First-principles data

ordered Mn$_2$Ga$_{0.5}$Al$_{0.5}$B$_2$ (#12), (010) in-plane biaxial strain of +1.5%; GGA-PBE; density of states within about 0.2 eV of the Fermi energy: 0.559 states/eV per atom; spin polarization ratio near the Fermi energy: 22.63 %; maximum atom-resolved spin moment: 0.484 Bohr magnetons; strain energy per atom: 5.506 meV/atom; mean biaxial stress (tension positive): 6.794 GPa
PtSi (#225); GGA-PBE; density of states within about 0.2 eV of the Fermi energy: 0.436 states/eV per atom; average v$_F$: 8.995 10⁵ m/s; relative total energy (Pnma phase taken as zero): 347.2 meV/atom
bcc Nb; GGA-PBEsol; density of states within about 0.2 eV of the Fermi energy: 1.481 states/eV per atom; average v$_F$: 5.775 10⁵ m/s
ordered PtGe$_{0.5}$Si$_{0.5}$ (#31); revPBE; density of states within about 0.2 eV of the Fermi energy: 0.246 states/eV per atom
AlO$_6$Si$_2$ (#21); GGA-PBE; density of states within about 0.2 eV of the Fermi energy: 0.681 states/eV per atom
FeB-type SiTi, uniaxial [100] strain of -1.2%; WC; density of states within about 0.2 eV of the Fermi energy: 0.283 states/eV per atom
BrFe$_2$P (#166); DFT-LDA (remark: doubtful); density of states within about 0.2 eV of the Fermi energy: 0.616 states/eV per atom; spin polarization ratio near the Fermi energy: -63.62 %
AuInSb$_2$ (#156); GGA-PBEsol; density of states within about 0.2 eV of the Fermi energy: 0.519 states/eV per atom; average v$_F$: 6.581 10⁵ m/s